Computed values

[r2SCAN-D4//PBE0-D3(BJ)] the gas-phase reaction MoO2Cl2 + NH3 → MoO2Cl(NH2) + HCl (remark: not checked against measurements): reaction enthalpy at 298 K = 45.6 kJ/mol
[r2SCAN + T-matrix and Boltzmann transport] indium gallium zinc oxide (R3m), As(Ga) defect, ordered structural model, uncharged defects at 1 × 10²⁶ m⁻³, orientation-averaged (remark: this method missed its lab check; the real, disordered material conducts heat much less well; probably a little high, from the phonon mesh; rough, as an atom is too loosely held to be harmonic): reduction of the lattice thermal conductivity at 300 K = 32 %, added thermal resistivity at 300 K = 19 m K/kW
[RPBE//rev-vdW-DF2] breakdown of CH3NH2 already adsorbed on Ni/Si-terminated NiSi(111) into CH3* and NH2*: activation barrier from the adsorbed reactant = 1.63 eV, energy of the transition state relative to the gas-phase reactant = 0.77 eV
[r2SCAN+rVV10] NiCp2 adsorbed on bare Mo(110), coverage 0.89 per nm², intact (remark: this method missed its lab check; partly dissociated, with a bond stretched by over 18%; at best metastable, as a reacted form is lower in r2SCAN+rVV10): adsorption energy (negative if bound) = -3.87 eV